Simulation summary

With CHGNet 0.3.0 (machine-learned potential), we obtain for monoclinic WLaSr2O6 (C2/m) (under biaxial strain of -0.5% in the (001) plane) a mean atomic volume of 15.4 Å³ per atom.

Calculations on cubic GaPtIrFe (F-43m) with TM yield a density of states N(E) averaged over approximately EF ± 0.2 eV of 0.843 states/eV per atom, a Fermi-surface average of vF of 2.470 10⁵ m/s, a spin polarization near EF of -62.28 % and a largest single-site spin moment (m_max) of 3.049 Bohr magnetons.

With DFT (PBEsol), we obtain for AuCu3-type YSn3 (Pm-3m) (remark: without LO-TO splitting) a top zone-centre optical mode of 152 cm⁻¹.

With DFT (r2SCAN), we obtain for orthorhombic GaY3O6 (Cmc2_1) (remark: doubtful) a hole effective mass (harmonic mean over directions) of 1.900 m_e.

With DFT (PBEsol), we obtain for triclinic Ni4Pt3PdFe6 (P1) a calculated Eg of 0.00 eV.

Calculations on tetragonal NiRu2GeSi2 (P4/mmm) with SevenNet-l3i5 (machine-learned potential) (remark: without LO-TO splitting) yield a top zone-centre optical mode of 358 cm⁻¹.

Calculations on tetragonal Bi2Sr2BaO6 (I4/mmm) with DFT (r2SCAN) yield a hole effective mass (harmonic mean over directions) of 0.281 m_e.

Calculations on cubic Al3Fe5 (Im-3m) (under biaxial strain of +1% in the (001) plane) with DFT (PBEsol) yield a density of states N(E) averaged over approximately EF ± 0.2 eV of 0.992 states/eV per atom, a spin polarization near EF of -42.87 %, a largest single-site spin moment (m_max) of 2.146 Bohr magnetons, a magneto-crystalline anisotropy energy per atom (positive values indicate an easy axis) of 0.008 meV atom⁻¹, a uniaxial magnetocrystalline anisotropy constant Ku (positive for easy axis) of 0.117 MJ/m³ and an orbital moment m_orb of the most strongly magnetic element of 0.032 Bohr magnetons.